DFT results

- trigonal BiGeSbO6 (space group P312): DFT-r2SCAN formation energy -1.6 eV atom⁻¹